First-principles data

At the ωB97X-D3(BJ) level, the transition state of the gas-phase ligand metathesis of MoO(CH3)Cl3 with Al(CH3)3 yielding MoO(CH3)2Cl2 and Al(CH3)2Cl (via the spin-singlet route) shows an absolute frequency of the imaginary mode of 117 cm^-1 and a Hirshfeld partial charge summed over the first reactant's atoms of 0.04 e.

At the transition-state theory on HSE06-D3(BJ)//r2SCAN+rVV10 level, the reaction N2H4(g) → N2H3* + H* (dissociative adsorption; N2H3 goes to the Al atom and H to the N atom) at two bonded surface atoms (bare Al and bare N) on AlN(11-20) (clean surface) (A_cell = 1.07 nm²) (remark: r2SCAN+rVV10 missed its lab check on barriers) shows a log10 of the number of barrier crossings per second per free site from the gas at 1 Torr and 1100 °C of 4.2, a log10 of the number of barrier crossings per second per free site from the gas at 1 Torr and 1350 °C of 3.9, a log10 of the number of barrier crossings per second per free site from the gas at 1 Torr and 1600 °C of 3.6, a log10(kf/s⁻¹) at 1100 °C starting from the adsorbed pre-reaction complex of 7.7, a log10(kf/s⁻¹) at 1350 °C starting from the adsorbed pre-reaction complex of 8.7 and a log10(kf/s⁻¹) at 1600 °C starting from the adsorbed pre-reaction complex of 9.5.

At the PBE0-D3(BJ)/SMD//B3LYP-D4 level, aqueous oxidation of an edge SiF2-Si linkage in an H-terminated 10-atom Si cluster that represents the (100) surface, by H2O2 in the presence of NH3 (explicit solvation +3 H2O, 1 M etchant, components pre-bound, alternative to the lowest path located, stepwise oxidation) (remark: this method missed its lab check) shows an activation free energy at 25 °C (largest rise from the reactants or any earlier minimum) of 42.1 kJ mol⁻¹.

At the HSE06 on r2SCAN geometries level, an O atom (neighbours Ga at 1.84 Å (which has 4 O), In at 2.11 Å (5 O), In at 2.17 Å (5 O); 2.37 Å from the defect) at an O vacancy holding one H (charge +1; as H on metal; the missing O was bonded to 1 In, 1 Ga and 2 Zn; nearest metals Zn at 1.8 Å, Zn at 1.9 Å, In at 2.2 Å, Ga at 2.3 Å and Zn at 3.4 Å) in amorphous multicomponent oxide with In, Ga and Zn cations in a mole ratio of 2:1:3 (remark: such values missed their lab check; a learned potential made the glass; the sign means little, as η is near 1) shows an electric quadrupole coupling constant C_Q of the O-17 nucleus of 2.86 MHz and a quadrupole asymmetry parameter η of 0.81.

At the LAK on r2SCAN geometries level, an O atom (bonded to 2 In and 2 Zn at 1.99 to 2.21 Å) in non-crystalline In-Zn oxide of metal composition In:Zn = 1:3 (defect-free quenched configuration #6) (remark: such values missed their lab check; a learned potential made the glass) shows an electric quadrupole coupling constant C_Q of the O-17 nucleus of 3.23 MHz.

According to PW6B95-D3(BJ)//ωB97X-D3(BJ), the reaction of WHCl5 with H2 to form WH2Cl4 and HCl in the gas phase (remark: the same calculation in ωB97M-V missed its lab check on activation energies; a lower saddle may exist) has a ΔH‡ (298 K, singlet path, vs. separated reactants) of 89.8 kJ mol⁻¹.

According to HSE06, the C_O-Mg_Ga associate in β-Ga2O3 (charge 0, spin 1/2, on the O site with 3 Ga at a mean 1.91 Å and the Ga site with 6 O at a mean 2.00 Å, about C1 symmetry, nucleus: C with 1 O at 1.42 Å and 2 Ga at 1.93 to 2.02 Å, part of the defect and with the most spin) has a smallest-magnitude principal value of the ¹³C hyperfine tensor of 26.4 MHz, an intermediate-magnitude principal value of the ¹³C hyperfine tensor of 31.5 MHz, a largest-magnitude principal value of the ¹³C hyperfine tensor of 228 MHz and a core-polarization contribution to the ¹³C isotropic hyperfine coupling constant of -76.5 MHz.

At the RPBE level, diffusion of the interstitial H in bulk C54 TiSi2 (remark: the same calculation in r2SCAN missed its lab check) shows an Em of 0.38 eV.

At the HSE06 on r2SCAN+rVV10 geometries level, wurtzite AlN with Ca on 8.33% of the cation sites and Hf on 8.33% of the cation sites ((0001) film at -3% biaxial strain, one quasi-random Al40Ca4Hf4N48 cell, uniform polarization reversal through the layered hexagonal structure) shows a theoretical bandgap energy (at the transition state) of 3.60 eV.

According to r2SCAN+rVV10, rearranged OH-terminated amorphous Ta2O5 after adsorption of 3.1 HCl/nm² (1.27 nm² slab cell) (remark: one patch of a glass that a learned potential made; the starting surface has a lower form) has a q_H from Bader charge analysis, averaged over added H with 1 O in the first coordination shell of 0.64 e and a mean H-O bond length for added H bonded to 1 O of 0.997 angstrom.

At the harmonic transition-state theory on rev-vdW-DF2 level, the reaction NH3* + F* → NH2* + HF* on Ru(0001) precovered with 11.8 F per nm² (1.02 nm² cell) (remark: this method missed its lab check on clean surfaces' barriers; an adsorbed state may be short-lived) shows a lg(k_rev/s⁻¹) at 300 °C, site-normalised, unit coverages of 4.5.

At the RPBE level, the rearranged defect that began as C on Mo's site in Al5Mo in R-3c (remark: not checked against measurements; a host atom left its site as it relaxed) shows a relative formation energy of C (most stable site = 0) under extreme Al-rich conditions, at which a native defect forms at no energy cost of 0.00 eV, a relative formation energy of C (most stable site = 0) under extreme Mo-rich conditions, at which a native defect forms at no energy cost of 2.28 eV and a formation energy above that of the most favorable C site, for chemical potentials at the middle of their allowed range of 1.05 eV.

At the HSE06 on r2SCAN+rVV10 geometries level, monoclinic (P21/c) ZrO2 with La on 6.25% of the cation sites and compensating vacancies on 1.56% of the O sites (clamped to the polar phase's (111) plane at 0% biaxial strain, in its own lowest orientation, one quasi-random Zr30La2O63 cell) (remark: not checked against measurements; the monoclinic phase is strongly distorted) shows a HOMO energy relative to the polar Pca2_1 film, anion-aligned of -0.07 eV and a CBM relative to the polar Pca21 film's CBM, anion-aligned of -0.08 eV.

At the RPBE on rescaled r2SCAN geometries level, I_i in IrSi in Pnma (alternative low-energy site, I kicks out a host Si atom and occupies its site, coordinated by 6 Ir and 2 Si, 0.12 Å from the nearest ideal Si position, with host Si displaced off-lattice) (remark: not checked against measurements; the lowest interstitial has a host atom off its site, which may take a high barrier to reach; the small cell strains the interstitial, raising its energy) shows an energy relative to the most stable r2SCAN site (I with 6 Ir and 3 Si neighbors, host Si displaced off the lattice sites) excluding zero-point energy of 0.01 eV.

At the r2SCAN+rVV10 level, a freestanding (010) film of orthorhombic TiO2 (brookite, space group Pbca) with a thickness of 6 cation layers (hkl in the 9.2 × 5.4 × 5.1 Å cell setting, 5 H2O/47 Å² adsorbed on each face) (remark: not checked against measurements) shows an average metal–oxygen bond distance for surface O bonded to 2 cations of 1.85 angstrom, an average Bader charge of surface O_2c of -1.13 e, an average metal–oxygen bond distance for surface O bonded to 3 cations of 1.97 angstrom, an average Bader charge of surface O_3c of -1.18 e, a ⟨M–OH⟩ bond length for surface OH on 1 metal center of 1.96 angstrom and an avg. OH Bader charge (at the surface, bound to 1 cation) of -0.62 e.

At the HSE06//r2SCAN+rVV10 level, the reaction O(surface) + H2S(g) → S(surface) + H2O(g) on S-substituted bixbyite Y2O3(111) (4.6 O per nm² replaced by S, starting from the bare surface) (1.94 nm² slab cell) (remark: not checked against measurements; a rebuilt layer, which a real surface needn't reach) shows a coverage-averaged reaction energy, 0 → this coverage of -0.04 eV and a mean energy of reaction for raising the coverage from 3.1 per nm² to this value of 0.19 eV.

At the LAK on r2SCAN geometries level, Si-doped GaSb (F-43m, 2.7×10²⁰ cm⁻³, 1.56% of Sb sites substituted) (periodic doping, neutral charge state, lattice vectors held at pristine r2SCAN+rVV10 values, SOC off) (remark: the same calculation in HSE06 missed its lab check) shows an upward shift of the absorption onset energy of 0.313 eV, an optical (conductivity) effective mass of holes of 0.313 m_e and an intraband plasma frequency of 1.10 eV.

According to G0W0@ωB97X-D3(BJ)//ωB97X-D3(BJ), gaseous ZrCl3(NC4H8) (name: trichloro(pyrrolidino)zirconium) (remark: not checked against measurements) has a negative of the energy of occupied level 1 relative to vacuum, counted from the highest, degenerate levels grouped of 9.4 eV, a negative of the energy of occupied level 2 relative to vacuum, counted from the highest, degenerate levels grouped of 11.5 eV, a negative of the energy of occupied level 3 relative to vacuum, counted from the highest, degenerate levels grouped of 11.6 eV, a negative of the energy of occupied level 4 relative to vacuum, counted from the highest, degenerate levels grouped of 11.8 eV, a negative of the energy of occupied level 5 relative to vacuum, counted from the highest, degenerate levels grouped of 11.9 eV and a negative of the energy of occupied level 6 relative to vacuum, counted from the highest, degenerate levels grouped of 12.3 eV.

According to r2SCAN+rVV10//rev-vdW-DF2, the reaction NH2* → NH* + H* on Si-terminated tetragonal WSi2(112) precovered with 7.2 N per nm² (1.24 nm² cell) (remark: the same calculation in rev-vdW-DF2 missed its lab check on clean surfaces' barriers; the surface itself rearranges) has an energy barrier for the surface reaction from the adsorbed initial state of 1.64 eV, an Ea,rev (from separately adsorbed products) of 1.70 eV and a coverage-induced shift of the transition-state energy from its clean-surface value, both relative to the gas phase of -0.20 eV.

At the r2SCAN on r2SCAN+rVV10 geometries level, a Cl atom (bonded to Zr) of intact adsorbed ZrCl4 on bare m-HfO2(001) surface (θ = 0.95 nm⁻²) (remark: the surface is metastable, as it has a lower form; partly dissociated, with a bond stretched by over 18%; a bond of the surface opens) shows a net Bader charge of the chlorine atom in the ground state of -0.62 e, a final-state Bader charge of Cl, including the core-hole charge of 0.09 e and an adsorbate Bader electron gain in the core-hole state (overstates charge transfer) of 0.27.

According to HSE06 on r2SCAN geometries, Bi interstitial in hydrogenated amorphous silicon nitride (a-SiN:H, 20 at.% H) (q = 0 e, averaged over the simulation cells) (remark: not checked against measurements; the glass is a bond-switching model; a lower path may be missing; charge or spin leaves the guest in some cells; an electronic state is unsure) has a barrier for 10 Å migration out of its deepest site of 4.26 eV.

According to r2SCAN+rVV10, initially bare GaN(10-10), after replacing 2 N by 3 O at 4.1 places per nm² (0.99 nm² slab cell) (remark: from a provisional projection) has a mean ICOHP in the starting surface of the gallium–nitrogen back bonds that remain intact, surface Ga subsequently bonded to 2 added O of -5.70 eV and a back-bond strength as mean ICOHP after modification, intact Ga–N bonds of surface Ga bonded to 2 added O of -6.12 eV.

At the r²SCAN level, a Zn atom (bonded to 4 O; 3.16 Å from the defect) at an O vacancy holding two H (charge 0; as two H on metals; the missing O was bonded to 2 In and 1 Ga; nearest metals Ga at 2.0 Å, In at 2.0 Å, In at 2.2 Å, Ga at 3.2 Å and Ga at 3.4 Å) in amorphous In-Ga-Zn oxide (In:Ga:Zn = 3:2:1) (remark: such values missed their lab check; a learned potential made the glass) shows a ⁶⁷Zn C_Q of 23.5 MHz and a quadrupole asymmetry parameter η of 0.01.

At the harmonic transition-state theory on rev-vdW-DF2 level, the MoSi2(112) surface reaction MoO2Br2* → MoOBr2* + O* (tetragonal structure, Si-terminated slab, 12.1 at./nm² of preadsorbed O) (slab cell with a surface area of 1.24 nm²) (remark: this method missed its lab check on clean surfaces' barriers; the surface itself rearranges; the layer rearranges into a higher form than its reference, and a lower one may exist; it may split as it lands; the layer has a lower arrangement that the search missed; may include a further rebuilding of the surface; only an estimate, as no saddle converged; may be too fast, as any rise to the separated fragments isn't counted) shows a base-10 logarithm of the forward reaction rate constant in s⁻¹ at 200 °C of 2.9, a base-10 logarithm of the forward reaction rate constant in s⁻¹ at 300 °C of 4.5 and a base-10 logarithm of the forward reaction rate constant in s⁻¹ at 400 °C of 5.6.